SrCa₃Zn₂N₄ (space group Amm2, No. 38), -0.75% biaxial strain in the (001) plane by r2SCAN (remark: doubtful) => hole effective mass (harmonic mean over directions) 0.814 mₑ
Cu₃In₂AlO₆ (space group C2/m, No. 12), +3% uniaxial strain along [001] by PBE => strain energy 3.315 meV atom⁻¹, longitudinal stress in uniaxial tension (+) or compression (−) 2.943 GPa
In₂Ga₃Al₃N₈ (space group Pm, No. 6), -2% biaxial strain in the (001) plane by r2SCAN => longest Al–X distance (X = first-shell neighbor) 1.916 Å, strain component in the direction normal to (001) 1.047 %
BaAl₂HfO₆ (space group P4/mmm, No. 123) by r2SCAN => electron band mass 0.58 mₑ